Simulation summary

| Formula | Symmetry | Case | Theory | Remark | Result |
|---|---|---|---|---|---|
| In-Ga-Zn oxide (amorphous, 2:1:2 metal atomic ratio) | - | In atom (bonded to 6 O; 3.45 Å from the defect) at an O vacancy with one H 2.9 Å away (charge -1; as H on metal; the missing O was bonded to 2 Ga and 1 Zn; the metals nearest to the vacant site are In at 2.1 Å, In at 2.1 Å, Zn at 2.2 Å, Zn at 3.3 Å and Ga at 3.4 Å) | r2SCAN meta-GGA | not checked against measurements; a learned potential made the glass; it may ionize in a larger cell; metals trap two of the electrons, and in HSE06 such forms are almost never as stable as charge +1; includes a lasting rearrangement of the glass; without the cell's charged background, about 0.2 eV higher per unit of positive charge; with the core hole its sign may differ | ΔE_B(In 1s, initial state) with respect to the pristine-film In average -0.05 eV; In 1s binding energy shift in the initial-state approximation, relative to the same atom without the defect 0.60 eV |
| otherwise clean 2×2-reconstructed InP(111)A | - | reaction C2H5* + H* → C2H6(g) (recombinative desorption) at two bonded surface atoms (In-C2H5 and P-H), 1.80 nm² cell | r2SCAN+rVV10 | - | zero-point energy correction to the activation energy -0.09 eV; zero-point vibrational energy (ZPVE) correction to the reaction energy for forming the separated products 0.06 eV |
| InGaZnO4 (indium gallium zinc oxide) | P2/m, monoclinic | Re-for-Ga substitution (Re_Ga), Ga and Zn ordered in rows, charge +1, spin 3/2, about C1 symmetry, nucleus: In with 6 O at 2.13 to 2.25 Å, 3.7 Å from the atom with the most spin | HSE06 hybrid DFT | the sign means little, as η is near 1 | e²Qq/h of ¹¹⁵In -167 MHz; η_Q 0.96 |
| Ge–Ge bond scission by OH⁻ in water for the germanium model cluster Ge(GeH3)(OH)F–GeH3 | - | 3 further explicit waters, etchant at 1 mol/L, associative path | ωB97M-V/C-PCM//B3LYP-D4 | this method missed its lab check | free energy of the product complex with respect to the isolated reactants at 25 °C -35.8 kJ/mol |
| Al7BN8 | Cm, monoclinic | Pt-for-B substitution (Pt_B), an ordered alloy, with the pure elements as reservoirs | HSE06 hybrid DFT | a hybrid suits this metal reservoir poorly; not checked against measurements | formation energy in the -2 charge state with the Fermi level at the valence band maximum 9.71 eV; formation energy in the -3 charge state with the Fermi level at the valence band maximum 13.63 eV |
| Pb(C4H10NS)2(s) (C4H10NS = CN(C)CC[S-], SMILES) | - | molecular crystal, space group P212121, 4 formula units per primitive cell, an ordered model of a disordered crystal | r2SCAN+rVV10//rev-vdW-DF2 | the same calculation in rev-vdW-DF2 missed its lab check on differences between like compounds; melting and decomposition are ignored | common logarithm of the equilibrium vapor pressure in Pa at 25 °C -6.2; common logarithm of the equilibrium vapor pressure in Pa at 125 °C -0.5; common logarithm of the equilibrium vapor pressure in Pa at 175 °C 1.3; common logarithm of the equilibrium vapor pressure in Pa at 225 °C 2.8; solid–vapour equilibrium temperature at 1 Torr 474 K |
| the transition state of the gas-phase ligand exchange Si(CH3)3(OCH3) + Al(CH3)3 → Si(CH3)4 + Al(CH3O)(CH3)2 | - | singlet path | ωB97X-D3(BJ) | - | imaginary frequency magnitude 225 cm^-1; total Hirshfeld charge of the reactant 1 fragment 0.04 e |
| beta-trisilicon tetranitride | - | H–vacancy defect pair (H_i–V_N), on the N site with 3 Si neighbours at a mean 1.73 Å, net spin 1 μB at charge +1 and 0 μB at charge 0, in a metastable form at charge 0 | HSE06 hybrid DFT | one charge is never the lowest (negative U); such barriers missed their lab check, and real ones can be far lower | Marcus barrier height for electron trapping at the defect with charge +1 1.12 eV; classical barrier to hole trapping by the defect in charge state 0, from configuration-coordinate curves 0.05 eV; ΔE_b for h⁺ capture (Marcus), initial charge state 0 0.02 eV |
| gas-phase dissociative electron attachment e⁻ + MnCp(CO)(SMe2) → Mn(CO)(SMe2)⁻ (rearranged) + Cp | - | - | PBE0-D3(BJ)//ωB97X-D3(BJ) | not checked against measurements | 0 K thermochemical threshold energy 0.54 eV |
| displacement of H2O from [Rh(NH3)(H2O)5]³⁺ by NH3 to form [Rh(NH3)2(H2O)4]³⁺ in aqueous solution | - | - | LC-ωPBE-D3(BJ)/SMD//B3LYP-D4 with no outer waters | the same calculation in ωB97M-V/SMD missed its lab check; the method's mean absolute error on like measurements is 10.4 log units | lg K for complex formation at 25 °C 15.5 |
| aminated monoclinic HfO2(001), with 3.8 bridging NH2 and 3.8 bridging OH per nm², after adding 3.8 HF per nm² | - | one impact of a neutral 25 eV Ar atom, incident along the normal, on a line that passes 0.12 Å from F 0.3 Å above the top and 1.94 Å from Hf 0.8 Å below the top, slab at 0 K, at the moment of the greatest force on the projectile | r2SCAN+rVV10 on r2SCAN geometries | not checked against measurements; one trajectory, not a mean | potential energy change ΔE_pot from the resting slab and far-off projectile 9.02 eV |
| wurtzite aluminium nitride | P6_3mc, hexagonal | vanadium-for-Al substitution, charge -1, spin 3/2, about C1 symmetry, nucleus: Al with 4 N at 1.84 to 1.91 Å, 3.14 Å from the atom with the most spin | DD-PBE0 on HSE06 geometries | the isotropic part lacks core polarization | isotropic hyperfine parameter a for ²⁷Al 5.46 MHz; ²⁷Al dipolar hyperfine coupling b (A_∥ = a_iso + 2b) 0.48 MHz |
| wurtzite gallium mononitride | P6_3mc, hexagonal | F–B defect pair (F_i–B_Ga), charge 0, spin 1/2, about Cs symmetry, nucleus: F with 1 B at 1.38 Å, part of the defect, 2.0 Å from the atom with the most spin | PBEsol on HSE06 geometries | - | N↑ − N↓ in the atom's Voronoi cell 0.068 electrons |
| hexagonal lanthanum sesquioxide | P-3m1, trigonal | C-for-La substitution (C_La), net spin 0 μB at charge +1 and 1 μB at charge 0 | DD-r2SCAN | one charge is never the lowest (negative U); such values missed their lab check | vertical excitation energy from the defect level to the CBM, initial charge state 0 1.97 eV |
| nitrogen outdiffusion at the copper (110) surface | - | 1.8 N atoms/nm², from its most stable site 2.15 to 4.3 Å deep to that up to 2.15 Å deep | r2SCAN+rVV10 + harmonic transition-state theory on rescaled rev-vdW-DF2 geometries and vibrations | the same calculation in rev-vdW-DF2 missed its lab check; a whole plane shifted sideways, so it may depend on the slab's size | log₁₀ k (T = 200 °C, k in s⁻¹) 5.3; log₁₀ k (T = 300 °C, k in s⁻¹) 6.7; log₁₀ k (T = 400 °C, k in s⁻¹) 7.7 |
| TaN (tantalum(III) nitride) | P-62m, hexagonal | Y-for-Ta substitution (Y_Ta), the lowest of the inequivalent sites | PBEsol on r2SCAN geometries | not checked against measurements; may not be converged with the cell's size | solution energy of Y relative to bulk Y and bulk Ta -0.49 eV |
| interstitially dissolved O in the subsurface region of TiSi(210) terminated by Si and Ti | - | axes b < c < a, the most weakly bound atom of an adsorbed layer of 5.1 O atoms/nm² (5 per cell), with the others left on the surface, most stable site 2.15 to 4.3 Å deep | rev-vdW-DF2 | this method missed its lab check on pure metals | energy with respect to surface-adsorbed O 1.87 eV |
| model 2 of an amorphous SiO2 film on amorphous InGaZnO4 | - | Si atom (bonded to 3 O at 1.62 to 1.63 Å and 1 Si at 2.37 Å; 1.2 Å from the defect's centre; 5.2 Å into the amorphous SiO2 from the interface) at an O vacancy (charge 0; 5.7 Å into the amorphous SiO2 from the interface) in a stack | PBEsol ΔSCF on HSE06 geometries | atoms' shifts narrowly missed their lab check; one small model of the interface; the frozen core made Si's shifts 12% too large in test molecules | Si 2p binding energy shift relative to the average inside the defect-free amorphous SiO2 -0.61 eV; Si 2p initial-state shift with respect to the average binding energy in the interior of the amorphous SiO2 without the defect -0.22 eV; core-hole screening part of the silicon 2p XPS peak shift from the mean position inside the defect-free amorphous SiO2 layer -0.39 eV |
| bare p(2×2)-reconstructed Si(100) with tilted dimers | - | reaction SiMe3(NHSiMe3) → SiMe3* + NHSiMe3* (dissociative adsorption), 1.18 nm² cell | r2SCAN+rVV10 | - | length of the new Si-Si bond in the product 2.35 Å; equilibrium length of the product's newly created N-Si bond 1.73 angstrom |
| m-zirconium(IV) oxide | - | Ta–Si defect pair (Ta_Zr–Si_Zr), in its lowest form at each charge | HSE06 hybrid DFT | its two charges lie on unlike sites or axes; not checked against measurements | (+1/-1) charge transition level above the VBM at -1.5% hydrostatic volume change 4.842 eV; (+1/-1) charge transition level above the VBM at +1.5% hydrostatic volume change 4.688 eV; (+1/-1) charge transition level above the VBM at -2% biaxial strain in the (001) plane 4.910 eV; (+1/-1) charge transition level above the VBM at +2% biaxial strain in the (001) plane 4.656 eV; ε(+1/-1) − E_VBM under [100] uniaxial stress at -1% strain 4.819 eV; ε(+1/-1) − E_VBM under [100] uniaxial stress at +1% strain 4.695 eV |
| Si–O bond cleavage in SiH(CH3)2-OSiH3 (silylated oxide or low-k film cluster model) by OH⁻ in aqueous solution | - | 3 further explicit waters, etchant at 1 mol/L, associative path | ωB97M-V/C-PCM//B3LYP-D4 | this method missed its lab check; the change with temperature is unreliable | log10 of the pseudo-first-order Eyring rate constant per bond in s⁻¹ at 80 °C and 1 mol/L etchant 3.4 |
| GaS (gallium monosulfide) | P6_3/mmc, hexagonal | β-GaS-type structure, in tension along [0001], other stresses relaxed | optB88-vdW | - | tensile Cauchy stress σ at a strain of 10% 1.36 GPa; tensile Cauchy stress σ at a strain of 12.5% 1.31 GPa |
| SiH3Cl adsorbate on a C54-type TiSi2(111) slab with Si termination and 4.4 preadsorbed CH3CH(CH3)O per nm² | - | 1.36 nm² cell | r2SCAN+rVV10//rev-vdW-DF2 | the same calculation in rev-vdW-DF2 missed its lab check on clean surfaces; the surface itself rearranges; the layer rearranges into a lower form than its reference; an adsorbed state may be short-lived; a pose with a barely broken bond is lower; the search may have missed a lower arrangement of the layer | E_ads − E_ads(clean surface), positive if weaker 0.07 eV |
| amorphous In-Ga oxide (In:Ga = 1:1) | - | O atom (bonded to 1 In and 2 Ga; 3.86 Å from the defect) at an O vacancy with one H 3.2 Å away (charge -1; as H on metal; the missing O was bonded to 1 In and 2 Ga; the metals nearest to the vacant site are In at 1.7 Å, Ga at 1.7 Å, Ga at 2.2 Å, Ga at 2.6 Å and Ga at 3.5 Å) | HSE06 on r2SCAN geometries | such values missed their lab check; a learned potential made the glass; metals trap two of the electrons, and in HSE06 such forms are almost never as stable as charge +1; includes a lasting rearrangement of the glass | ¹⁷O QCC (C_Q) 3.26 MHz |
| TaBr5/Si-terminated TaSi2(10-12) with an I precoverage of 6.5 nm⁻² | - | 1.53 nm² cell | RPBE//rev-vdW-DF2 | the same calculation in rev-vdW-DF2 missed its lab check on clean surfaces; the surface itself rearranges; an adsorbed state may be short-lived; the search may have missed a lower arrangement of the layer; the clean surface was searched harder than the layer; it binds differently on the clean surface | E_ads − E_ads(clean surface), positive if weaker 0.67 eV |
| 4H-carborundum | - | vanadium-for-Si substitution paired with a P-for-C substitution, 4H polytype, charge 0, spin 1, on the quasi-cubic site of C and the quasi-cubic site of Si, about C3v symmetry, nucleus: Si with 3 C at 1.86 to 1.88 Å and 1 P at 2.15 Å, 3.72 Å from the atom with the most spin, mean of 3 alike | PBEsol on HSE06 geometries | the isotropic part lacks core polarization | Si-29 contact hyperfine constant -13.8 MHz; axial spin-dipolar term b of the ²⁹Si A-tensor (A∥ = a_iso + 2b) -1.07 MHz |
| In-Ga-Zn oxide (amorphous, 5:1:3 metal atomic ratio) | - | In atom (with a share of the trapped electrons; neighbours O at 2.18, 2.19, 2.28, 2.31 and 2.52 Å; nearest metal In at 2.91 Å; 1.89 Å from the defect) at an O vacancy with one H 2.5 Å away (charge -1; as H on metal; the missing O was bonded to 2 In, 1 Ga and 1 Zn; the metals nearest to the vacant site are In at 1.8 Å, In at 1.9 Å, In at 2.7 Å, In at 3.3 Å and Ga at 3.6 Å) | r2SCAN meta-GGA | not checked against measurements; a learned potential made the glass; it may ionize in a larger cell; metals trap two of the electrons, and in HSE06 such forms are almost never as stable as charge +1; without the cell's charged background, about 0.2 eV higher per unit of positive charge; with the core hole its sign may differ | ΔE_B(In 1s, initial state) with respect to the pristine-film In average 0.28 eV; In 1s binding energy shift in the initial-state approximation, relative to the same atom without the defect 0.49 eV |
| adsorbed CH3O → adsorbed CH3 + adsorbed O on θ-CuAl2(101) with Al/Cu termination | - | - | rev-vdW-DF2 | not checked against measurements | energy of reaction with all species adsorbed separately -1.20 eV |
| SiH4 adsorbed on Si-terminated PtSi(011) (axes b < a < c) carrying 10.1 preadsorbed F per nm² | - | 1.58 nm² cell | RPBE//rev-vdW-DF2 | the same calculation in rev-vdW-DF2 missed its lab check on clean surfaces; the surface itself rearranges; the layer rearranges into a lower form than its reference; an adsorbed state may be short-lived; it may split as it lands; the layer has a lower arrangement that the search missed; may include a further rebuilding of the surface | binding energy to the surface (negative if bound) 0.04 eV; E_ads − E_ads(clean surface), positive if weaker -0.08 eV |
| third transition state in the aqueous cleavage of the Si-O bond of Si(CH3)F2-OSiH3 (a cluster model of a low-k organosilicate) by HF | - | 3 further explicit waters, etchant at 1 mol/L, associative path; at this point: Si-O breaks | ωB97M-V/SMD//B3LYP-D4 | - | Si-O Wiberg bond order (bond to the leaving group) 0.21; IAO charge on the central Si atom 1.96 e; q_IAO(leaving O) -0.88 e |
| gas-phase abstraction SiH(N(CH3)2)3 + NH2 → Si(N(CH3)2)3 + NH3 | - | - | transition-state theory with Eckart tunneling on r2SCAN-D4//ωB97X-D3(BJ) | - | log10 k at 100 °C (high-pressure limit, k in cm³ molecule⁻¹ s⁻¹) -11.8; log10 k at 200 °C (high-pressure limit, k in cm³ molecule⁻¹ s⁻¹) -12.0; log10 k at 300 °C (high-pressure limit, k in cm³ molecule⁻¹ s⁻¹) -12.0; log10 k at 400 °C (high-pressure limit, k in cm³ molecule⁻¹ s⁻¹) -12.1 |
| HfF4(100) | - | ligand transfer F* + SiCl(CH3)3 → Cl* + SiF(CH3)3, which hands Cl to a top Hf atom (originally bonded to 6 F), 1.52 nm² cell | r2SCAN+rVV10 | this method missed its lab check on barriers; a more strongly bound state lies off this path | overall activation barrier including product desorption (maximum energy increase from any state to a subsequent one) 1.00 eV |